Simulation summary

TaNb₃PN₃ (Cm, No. 8) by optB88-vdW (remark: doubtful: it includes the strain energy of another functional's geometry) => energy of mixing from TaNb3P4 and TaNb3N4 in the Cm structure 180.8 meV/atom